Computed values

| formula | symmetry | system | functional | calculated minimum direct band gap [eV] |
|---|---|---|---|---|
| scandium gallium aluminum nitride (ScGaAl2N4) | #160 | +1.5% biaxial strain in the (0001) plane | HSE06 | 3.782 |